Calculated properties

crystal, system, theory, "ionization energy of occupied level 1, counted from the highest, degenerate levels grouped [eV]", "ionization energy of occupied level 2, counted from the highest, degenerate levels grouped [eV]", "ionization energy of occupied level 3, counted from the highest, degenerate levels grouped [eV]", "ionization energy of occupied level 4, counted from the highest, degenerate levels grouped [eV]", "ionization energy of occupied level 5, counted from the highest, degenerate levels grouped [eV]", "ionization energy of occupied level 6, counted from the highest, degenerate levels grouped [eV]"
gaseous SiH2(NH2)2, name: diaminosilane, G0W0@ωB97X-D3(BJ)//ωB97X-D3(BJ), 9.9, 10.2, 12.4, 13.6, 14.4, 16.9